| compound | system | method | remark | result |
|---|---|---|---|---|
| clean Co(0001) | ordered monolayer of the alkyne C12H5F17 (R-C≡CH → RCC* + ½ H2, R = 1H,1H,2H,2H-perfluorodecyl) | r²SCAN+rVV10 on rev-vdW-DF2 geometries | not checked against measurements; a small difference, which magnifies errors | differential reaction energy per molecule from 2.72 to 3.17 molecules/nm² (negative = favorable) -4.3 eV; differential reaction energy per molecule from 3.17 to 3.81 molecules/nm² (negative = favorable) -2.2 eV |
| the reaction Ir(CH2CHCH2)3* → Ir(CH2CHCH2)2* + CH2CHCH2* on Ir(111) precovered with 3.1 CH2CHCH2 per nm² | 1.61 nm² cell | r²SCAN+rVV10//rev-vdW-DF2 | the same calculation in rev-vdW-DF2 missed its lab check on clean surfaces' barriers; any barrier to entering the layer is left out | transition-state energy referenced to the vapour-phase reactant -0.65 eV |